When the aqueous equilibrium [Fe(H2O)6]³⁺ + C4H4O6²⁻ ⇌ [Fe(C4H4O6)(H2O)4]⁺ + 2 H2O (ligand, in any protonation state: L-tartrate) is calculated with LC-ωPBE-D3(BJ)/SMD//B3LYP-D4 with no outer waters (remark: the same calculation in ωB97M-V/SMD missed its lab check; the method's mean absolute error on like measurements is 8.8 log units), the log10 of the binding constant at 25 °C is 24.2. When MoSi2-type Hf2Cu (I4/mmm) is calculated with PBEsol, the lattice constant a is 3.139 Å and the lattice constant c is 11.008 Å. As measured, it has a = 3.17, c = 11.133 Å (MoSi2 type). We ran r2SCAN+rVV10 on rescaled rev-vdW-DF2 geometries on outward diffusion of C at the Al/Sc-terminated Al3Sc(111) surface (1.1 C atoms/nm², from its most stable site 2.15 to 4.3 Å deep to that up to 2.15 Å deep) (remark: not checked against measurements; run without spin, though it may be magnetic) and found that its overall barrier (without zero-point energy) is 1.87 eV. We ran optB88-vdW//rev-vdW-DF2 on Si-terminated PtSi(011) slab (axes b < a < c) carrying adsorbed SiCl$_{2}$SiCl$_{3}$ (remark: the same calculation in rev-vdW-DF2 missed its lab check) and found that its formation energy (against HCl(g), SiH4(g) and H2(g)) is -5.50 eV. When an In atom (bonded to 6 O; 3.99 Å from the defect) at an O vacancy holding one H (charge -1; as H on metal; the missing O was bonded to 3 In and 1 Zn; nearest metals Zn at 1.7 Å, In at 2.1 Å, In at 2.4 Å, In at 2.5 Å and In at 3.5 Å) in amorphous 3:1:2 indium-gallium-zinc oxide is calculated with HSE06 on r2SCAN geometries (remark: such values missed their lab check, which had only other elements; a learned potential made the glass; it may ionize in a larger cell; metals trap two of the electrons, and in HSE06 such forms are almost never as stable as charge +1), the quadrupole coupling C_Q of ¹¹⁵In is 62 MHz. When the reaction cyclo[C(CH3)CH2CH2CH2CH]* → cyclo[C(CH3)CH2CH2CHCH]* + H* on Sc/Si-terminated ScSi(010) (axes c < a < b) is calculated with harmonic transition-state theory on optB88-vdW//rev-vdW-DF2 (remark: the same calculation in rev-vdW-DF2 missed its lab check on barriers; the program warned about an electronic state), the log10 of the forward rate constant in s⁻¹ (200 °C) is 6.9, the log10 of the forward rate constant in s⁻¹ (300 °C) is 7.8, the log10 of the forward rate constant in s⁻¹ (400 °C) is 8.5, the log10 of the backward rate constant in s⁻¹ (300 °C, per site at unit coverages) is 4.2 and the log10 of the reaction probability per collision from the gas (300 °C) is -1.0. When a GaN(10$\bar{1}$0) slab with 2.0 HCl per nm² adsorbed on its originally bare surface (0.99 nm² surface cell) is calculated with r2SCAN+rVV10 (remark: from a provisional projection), the mean ICOHP of the intact back bonds to N before the modification (surface Ga bonded to 1 Cl of the added atoms) is -6.69 eV and the mean ICOHP of the intact back bonds to N after the modification (surface Ga bonded to 1 Cl of the added atoms) is -5.56 eV. When an N atom (bonded to 6 Ti at 2.10 to 2.14 Å; 3.0 Å from the defect's centre; 2.1 Å into the electrode from the electrode's outer plane) at O on N's site (4.2 Å into the electrode from the electrode's outer plane) in a stack of TiN(001)/m-HfO$_{2}$(010)/TiN(001) stack with 3.7 extra O atoms per nm² is calculated with r2SCAN ΔSCF (remark: atoms' shifts narrowly missed their lab check; one small model of the interface), the core-level N 1s binding-energy shift (relative to the same atom without the defect) is 0.10 eV. When a C atom (in C8H11O2Si; bonded to H and 2 C; one of 5 alike) of the adsorbed product of the step Si-H* + SiPh(OMe)3 → Si-SiPh(OMe)2* + MeOH on (2×1)-reconstructed Si(100) surface with each dimer atom capped by one H (adsorbed at an areal density of 0.85/nm²) is calculated with r2SCAN+rVV10 (remark: the product may have lower forms), the bond length C-H is 1.08 Å, the shortest bond length C-C is 1.39 Å, the longest bond length C-C is 1.40 Å and the height above the adsorbate-free surface's top heavy atom is 4.0 Å. We ran ωB97M-V/SMD//B3LYP-D4 on the first intermediate in the aqueous cleavage of the Mo-O bond of MoO2(OH)-OMoO2OH (a cluster model of MoO3) by HO2⁻ (keeping its O-O bond) (3 further explicit waters, etchant at 1 mol/L, a path on which the metal first binds the new group; at this point: with the bond whole and a new group other than water on the metal) and found that its Mo-O Wiberg bond order (bond to the leaving group) is 0.70, its intrinsic atomic orbital charge on the central Mo is 1.91 e and its intrinsic atomic orbital charge on the leaving O is -0.85 e. When the aqueous cleavage of the Si-H bond of Si(GeH3)2(SiH3)-H (a cluster model of SiGe) by OH⁻ (3 further explicit waters, etchant at 1 mol/L, associative path) is calculated with r2SCAN-D4/SMD//B3LYP-D4 (remark: this method missed its lab check), the Gibbs energy of the reactant complex relative to the separated reactants (25 °C) is 32.7 kJ/mol, the Gibbs energy of the first transition state relative to the separated reactants (Si-O forms, 25 °C) is 52.5 kJ/mol, the Gibbs energy of the first intermediate relative to the separated reactants (adduct, 25 °C) is 29.6 kJ/mol, the Gibbs energy of the second transition state relative to the separated reactants (Si-H breaks, 25 °C) is 72.3 kJ/mol, the Gibbs energy of the second intermediate relative to the separated reactants (with the bond broken and a new group on the center, 25 °C) is 49.1 kJ/mol and the Gibbs energy of the product complex relative to the separated reactants (25 °C) is -60.2 kJ/mol. We ran transition-state theory on r2SCAN+rVV10 (no better than guessing on published processes) on the initial uptake of MoCl5 after the inhibitor aniline (100 Pa; a layer with a one-molecule gap in each cell wherever it stays) on pristine Mo(110) against a methylated amorphous SiO$_{2}$ model of SiOCH bearing 2.8 Si-CH$_{3}$ and 1.4 OH groups per nm² (precursor supplied at 10 Pa) (remark: this method missed its lab check on sticking probabilities; first steps on ideal surfaces, not a film's selectivity; one patch of a glass that a learned potential made; the slab may have a lower form; this approach missed its lab check on selectivity; uptake on Mo(110) may be too high; uptake on SiOCH is rough) and found that its log10 of the uptake rate on Mo(110) over that on SiOCH (250 °C) is 3.3, its log10 of the uptake rate on Mo(110) over that on SiOCH (400 °C) is 3.7 and its log10 of the uptake rate on Mo(110) over that on SiOCH (550 °C) is 3.9.